Calculated properties

Na$_{4}$H$_{3}$F (space group Pm-3m, cubic); GW (G₀W₀@PBE); calculated bandgap 6.56 eV
SnSiTe, Ge substituting for Si (GeSi) in a sheet, 25% Ge; DFT (r2SCAN); electron work function 4.92 eV
orthorhombic PtSi (space group Pnma), (010) surface, 3.6 Å film; r2SCAN+rVV10 (remark: doubtful: it includes the strain energy of another functional's geometry); surface energy γ 1.46 J/m2
Ga$_{4}$PAs$_{3}$ (space group R3m, rhombohedral), Sn substituting for Ga (SnGa) (site 4 of 4), under -0.5% of biaxial strain in the (0001) plane ({111} on the underlying cubic axes), 1 in 16; DFT (r2SCAN) (remark: doubtful: it includes the strain energy of another functional's geometry); substitutional energy 1.75 eV
HfGeSn$_{2}$O$_{8}$ (space group I-4m2, tetragonal); DFT (PBEsol); calculated bandgap 0.68 eV
WMoAl$_{10}$ (space group P312, trigonal), In substituting for Al (InAl) (site 4 of 5), 1 in 40; DFT (r2SCAN); density of states N(E) averaged over approximately E$_{F}$ ± 0.4 eV 0.184 states/eV per atom
In$_{2}$GaP$_{2}$As(100) surface (space group Imm2, orthorhombic), 8.2 Å film; PBE0@PBE; calculated bandgap 2.51 eV
Ga$_{4}$P$_{2}$AsSb (space group I-4, tetragonal), neutral antisite Sb on the P sublattice (SbP) (site 2 of 2), 32-atom cell; DFT (PBEsol); calculated largest gap near E$_{F}$ 0.656 eV; calculated electronic gap between occupied and empty levels 0.656 eV